the La0.5Y0.5ScO3/SrGeO3 interface on a (001) SrTiO3 substrate was studied in a dielectric-dependent hybrid + SOC (remark: this method failed a lab check: barrier for electrons), where its electron barrier from La0.5Y0.5ScO3 into SrGeO3 equals -4.200 eV.
the CdS0.5625Se0.4375/In0.25Ga0.75Sb interface on a (110) GaSb substrate was studied in HSE06 + SOC (remark: this method failed a lab check: barrier for electrons), where its electron barrier from CdS0.5625Se0.4375 into In0.25Ga0.75Sb equals 0.625 eV.
In0.5625Ga0.4375P/Al0.75Ga0.25As0.5P0.5 on GaAs(110) was studied in HSE06 + SOC, where its electron barrier from In0.5625Ga0.4375P into Al0.75Ga0.25As0.5P0.5 equals -0.004 eV, its hole barrier from In0.5625Ga0.4375P into Al0.75Ga0.25As0.5P0.5 equals 0.143 eV, its calculated Eg(In0.5625Ga0.4375P) equals 1.851 eV and its calculated Eg(Al0.75Ga0.25As0.5P0.5) equals 1.989 eV.
Within HSE06 + SOC, the In0.6875Ga0.3125P/In0.625Al0.375As interface on a (001) InP substrate is found to have an electron barrier from In0.6875Ga0.3125P into In0.625Al0.375As of -0.028 eV, a hole barrier from In0.6875Ga0.3125P into In0.625Al0.375As of -0.153 eV, a calculated Eg(In0.6875Ga0.3125P) of 1.329 eV and a calculated Eg(In0.625Al0.375As) of 1.149 eV.